{"formula": "BeHg4S3Te2", "sg": "R3m", "xc": "DFT-PBEsol", "remark": "doubtful: the cell is unstable against strain in DFT", "elastic stiffness coefficient c11 [GPa]": -24.16, "elastic stiffness coefficient c12 [GPa]": 130.2, "elastic stiffness coefficient c13 [GPa]": 41.74, "elastic stiffness coefficient c33 [GPa]": 100.7, "elastic stiffness coefficient c44 [GPa]": 11.71}